spin-polarised G0W0 from HSE06 run on LiCu3MnTeO6 (C2), start: HSE06 finished: energy of the lowest unoccupied d state relative to the CBM (G0W0 on HSE06) = 3.28 eV
r2SCAN+rVV10 run on trigonal BeZnSnAs2Po (No. 156) finished: rigidity modulus = 31 GPa, elastic modulus = 80 GPa
r²SCAN run on hexagonal Y9C (No. 194) (remark: the magnetic order is undecided) finished: net magnetic moment μ = 0.61 μB/atom
r2SCAN+rVV10 run on ZnB4Sb3 (Cmcm) finished: calculated VBM–CBM gap = 0.00 eV
r²SCAN run on monoclinic Bi5Fe7O18 (No. 5), (100) facet finished: surface formation energy = 0.99 J/m^2
r²SCAN run on Sr2La2O5 (P-3m1) finished: net magnetic moment μ = 0.00 μB/atom
r²SCAN run on hexagonal Sc6Ge (No. 176) finished: E_f = -0.19 eV atom⁻¹
HSE run on tetragonal Cs2PbCdO4 (No. 82) finished: calculated minimum direct band gap = 2.33 eV, calculated electronic band gap Eg with SOC included = 2.34 eV
r²SCAN run on monoclinic Hf2Ta4VW6 (No. 8) finished: rigidity modulus = 85 GPa, elastic modulus = 226 GPa
r2SCAN+rVV10 run on rhombohedral B3C2N3 (No. 167) finished: mean atomic volume = 9.0 Å³ per atom
r²SCAN run on RbMnGa3 (Pm-3m) finished: E_f = 0.00 eV atom⁻¹
r2SCAN+DMFT at 600 K with a fixed double counting run on cubic Fe3Co4Ga (No. 229), double counting: fixed, bands: r2scan, kelvin: 600 finished: share of the density of states projected onto magnetic ions at the poorer gap edge in dynamical mean-field theory (0 if there is no gap or a wide band sets it) = 0.00 %, DMFT lasting moment m averaged over the Fe sites = 2.46 μB